DFT results

We ran HSE06 on the neutral tin self-interstitial in C1 Ge4 Si4 Sn1 in I-4m2, no. 119 (50-atom cell, from the pure elements) (remark: doubtful: it includes the strain energy of another functional's geometry) and found that its E$_{form}$ is 4.4 eV.
We ran GGA-PBEsol on the neutral yttrium self-interstitial in Pd2 Y3 in P4/mbm, no. 127 (30-atom cell, Pd-rich) (remark: doubtful: a label or description may not fit the structure that was computed) and found that its E$_{form}$ is 3.5 eV.
We ran vdW-DF3-opt2 on neutral titanium on the molybdenum site (next to 6 Mo and 2 Ti) in Mo3 Ti1 in Cmmm, no. 65 (36-atom cell, Mo-rich) (remark: doubtful: it includes the strain energy of another functional's geometry) and found that its E$_{form}$ is 0.1 eV.
We ran MACE-MPA-0 (machine-learned potential) on a neutral germanium vacancy defect (site 2 of 3) in Ge3 Si5 Sn4 in Pmm2, no. 25 (24-atom cell, from the pure elements) and found that its E$_{form}$ is 0.7 eV.
When a neutral hydrogen vacancy defect (4-fold site) in Co1 H3 Sc1 in Cmcm, no. 63 (40-atom cell, from the pure elements) is calculated with GGA-PBEsol, the E$_{form}$ is 0.9 eV.
When a neutral gallium vacancy defect in Ba1 Ga2 O4 in Ama2, no. 40 (42-atom cell, from the pure elements) is calculated with r²SCAN+rVV10 (remark: doubtful: it includes the strain energy of another functional's geometry), the E$_{form}$ is 8.8 eV.
When a neutral fluorine vacancy defect in B2 Ba1 Be2 F2 O6 Zn1 in P-3, no. 147 (42-atom cell, from the pure elements) is calculated with SevenNet-0 (machine-learned potential), the E$_{form}$ is 5.4 eV.
We ran HSE06 on a neutral chlorine vacancy defect (site 1 of 2) in Ag1 Cl6 Na2 Sc1 in R3, no. 146 (30-atom cell, from the pure elements) (remark: doubtful: it includes the strain energy of another functional's geometry) and found that its E$_{form}$ is 4.5 eV.